Crystal	Case	Method	Remark	Mo 3d5/2 core-electron binding energy (CEBE) from E_F on a scale anchored to one measured line [eV]	E_B(Mo 3d5/2) − E_B(substrate Mo 3d5/2) [eV]
clean Mo(110) surface	surface Mo atom (bonded to 10 Mo, and to Cl of the adsorbate; level with the adsorbate-free surface's top heavy atom; one of 5 alike) beside the adsorbed product of the step SiCl4 → SiCl3* + Cl*, at a coverage of 0.89/nm²	RPBE ΔSCF on r2SCAN+rVV10 geometries	its lab check passed, but had no case like this; the product may have lower forms	227.74	-0.16